Computed values

| Formula | Space group | Method | Interband contribution to ε_2 at 0.5 eV | Interband contribution to ε_2 at 0.75 eV | Interband contribution to ε_2 at 1 eV | Interband contribution to ε_2 at 1.25 eV | Interband contribution to ε_2 at 1.5 eV | Interband contribution to ε_2 at 2 eV |
|---|---|---|---|---|---|---|---|---|
| LaNiRh intermetallic | P-6m2 | DFT-r2SCAN | 22 | 29 | 40 | 39 | 40 | 28 |